r2SCAN predicts that MgCdSeS (Cc) has a theoretical band-gap energy of 2.35 eV.
WC gives intermetallic Ni₃AgAu₂In₆ (R3̄) ((0001) biaxial strain, ε = +4.5%) a theoretical band-gap energy of 0.00 eV.
PBEsol predicts that KNa₂N₉ (potassium sodium nitride) (C2/m) has a theoretical band-gap energy of 4.13 eV.
LDA gives intermetallic CePdBi (P6₃/mmc) (cell parameters taken from CePdSb) a theoretical band-gap energy of 0.00 eV.
TASK predicts that Zn₂HfSnO₆ (zinc hafnium tin oxide) (P2₁/c) has a theoretical band-gap energy of 4.22 eV.
evGW0@r2SCAN gives Al₂GaBAs₄ (Pmm2) a theoretical band-gap energy of 1.50 eV.
PBEsol0 predicts that Hf₃PbO₈ (hafnium lead oxide) (Immm) has a theoretical band-gap energy of 3.94 eV.
HSE06 gives MgHg6Se5Te2 (R3m) (-1.6% biaxial strain in the (0001) plane) a theoretical band-gap energy of 0.00 eV.
PBEsol+DMFT predicts that Ti₂NP (P6₃/mmc) has a theoretical band-gap energy of 0.00 eV.
HSE06 predicts that intermetallic Ba₂Pd₂Ag (C2/m) has a theoretical band-gap energy of 0.00 eV.
mTASK predicts that A15 elemental iron ((001) biaxial strain, ε = +1.2%) has a theoretical band-gap energy of 0.00 eV. Measurements on unstrained Fe (phase not stated) find a band gap of 0 eV (a metal, no gap).
r2SCAN+D3(BJ)-ATM gives Ca₃PBr₃ (Pm3̄m) a theoretical band-gap energy of 1.97 eV.
HSE06 gives Na3AuO (Pm-3m) a theoretical band-gap energy of 1.78 eV.
r2SCAN gives intermetallic V₂MoRu (P4/mmm) a theoretical band-gap energy of 0.00 eV.
MS0 predicts that Zr₆Al₂GaC₃ (zirconium aluminum gallium carbide) (C2/m) ((001) biaxial strain, ε = -2%) has a theoretical band-gap energy of 0.00 eV.
TPSSh gives MgZnO₂ (magnesium zinc oxide) (I4₁/amd) (2.5 GPa) a theoretical band-gap energy of 3.01 eV. In the lab, Mg0.5Zn0.5O (alloy) shows a band gap of 4.5 eV (film, metastable solid solution).
HSE06 predicts that CsRbIn₂O₄ (cesium rubidium indium oxide) (I4̄) has a theoretical band-gap energy of 3.27 eV.
HSE06 predicts that monoclinic indium orthotantalate ((001) biaxial strain, ε = -1%) has a theoretical band-gap energy of 5.41 eV.
HSE06 gives CsRbAuCl (F-43m) a theoretical band-gap energy of 3.87 eV.
DD-r2SCANH predicts that hafnium zirconate (HfZrO₄) (Pmn2₁) (-1.5% uniaxial strain parallel to [100]) has a theoretical band-gap energy of 4.98 eV.
HSE03 gives 2H-carborundum a theoretical band-gap energy of 2.96 eV. In the lab, it shows a band gap of 3.2 eV (2H).
PBEsol predicts that intermetallic Nb₂VAu₂ (Fmmm) (remark: doubtful: it relaxed to a cell whose proportions differ from the given one's by over 8%) has a theoretical band-gap energy of 0.00 eV.
r2SCAN+rVV10+SOC gives KSrI₃ (potassium strontium iodide) (Cmcm) a theoretical band-gap energy of 3.89 eV.
PBEsol predicts that Sr3CaS3O (P4/mmm) has a theoretical band-gap energy of 2.01 eV.
MS-PBEl predicts that NBrCl (P1̄) ((100) biaxial strain, ε = +0.8%) has a theoretical band-gap energy of 2.45 eV.
HSE06 predicts that Ta₂WN₃ (tantalum tungsten nitride) (Cm) has a theoretical band-gap energy of 0.00 eV.
LDA predicts that BaSrMg2SeS3 (Pmm2) has a theoretical band-gap energy of 1.75 eV.
PBEsol gives intermetallic BaMg₂Cu (R3m) a theoretical band-gap energy of 0.00 eV.
HSE06 predicts that GaScGe₂O₇ (C2) has a theoretical band-gap energy of 5.37 eV.
WC gives intermetallic CaZrGa (P4/nmm) a theoretical band-gap energy of 0.00 eV.
LDA predicts that Cs₃GaF₆ (cesium gallium fluoride) (P1̄) has a theoretical band-gap energy of 5.81 eV.
r2SCAN gives intermetallic Cr₂Pd (P4/nmm) (2 GPa) a theoretical band-gap energy of 0.00 eV.